First-principles data

the gas-phase dissociative ionization e⁻ + SbH2Ph → SbH2 + Ph⁺ + 2 e⁻ by r2SCAN-D4//ωB97X-D3(BJ) (remark: not checked against measurements) -> Eth (thermochemical, 0 K) 10.80 eV
second transition state in the aqueous cleavage of the Si-O bond of Si(OSiH3)(OH)2-OSiH3 (a cluster model of SiO2) by water (helped by F⁻), 3 further explicit waters, etchant at 1 mol/L, associative path; at this point: H transfer by B3LYP-D4/C-PCM -> d(Si–O) for the bond to the leaving group 1.690 Å, magnitude of the imaginary wavenumber 120 1/cm